First-principles data

COOH adsorbed on Rh(211) precovered with 9.4 CO per nm² (1.07 nm² cell) was studied in optB88-vdW//rev-vdW-DF2 (remark: the same calculation in rev-vdW-DF2 missed its lab check on clean surfaces; the layer rearranges into a higher form than its reference, and a lower one may exist), where its formation energy w.r.t. H<sub>2</sub>O(g) + CH<sub>4</sub>(g) + H<sub>2</sub>(g) equals 1.60 eV and its adsorption energy relative to that on the clean surface (positive = destabilized) equals 0.70 eV.
an interface-adjacent O interstitial in the Al<sub>2</sub>O<sub>3</sub>/GaN(0001) heterostructure (0.1 Å into the amorphous Al2O3 from interface 2, the N face, (000-1), of GaN against Al2O3, bonded to 3 Al at charge 0, bonded to 3 Al at charge -2, Fermi level at the VBM of GaN, against O2 molecules) was studied in hybrid DFT (HSE06) (remark: one site in one model; the defect moves or rebonds away from this site; not checked against measurements), where its ΔE<sub>f</sub>, charge state 0 equals 0.56 eV.
Within HISS, an As vacancy near the interface of HfO2 on In-terminated InAs(001) (8.1 Å into the InAs from interface 1, the upper cation-terminated (001) face of InAs against HfO2, at a site bonded to 4 In, Fermi level at the VBM of InAs, against grey As) (remark: one site in one model; includes a wider rearrangement of the stack; not converged with the cell's size; not checked against measurements) is found to have a ΔE<sub>f</sub>, charge state -3 of 6.77 eV.
Within optB88-vdW//rev-vdW-DF2, atomic H adsorbed on Co/Si-terminated CoSi(100) precovered with 0.6 iPr-dad per nm² (1.56 nm² cell, iPr-dad: 1,4-diisopropyl-1,4-diazabutadiene) (remark: the same calculation in rev-vdW-DF2 missed its lab check on clean surfaces) is found to have a ΔE<sub>f</sub> (vs. H<sub>2</sub>(g)) of -0.36 eV.